compound  symmetry  method  bulk over shear modulus  longitudinal sound speed [km/s]  transverse sound speed [km/s]  mean sound speed [km/s]  Debye temperature [K]  minimum lattice thermal conductivity [W/(m K)]
LuFe2O4  C2/m  r2SCAN+U  2.66  6.10  3.05  3.43  442  1.3